PET-MAD-S 1.6 (machine-learned potential) gives BaMg2P2O8 (space group P-3) a lowest Γ-point phonon frequency excluding acoustic modes (imaginary reported as negative) of 72.21 cm⁻¹. r2SCAN gives Ga$_{3}$Al$_{2}$N$_{4}$P (space group R3m) (+1% biaxial strain in the (10-10) plane, other dimensions held) a lowest Γ-point phonon frequency excluding acoustic modes (imaginary reported as negative) of 73.81 cm⁻¹.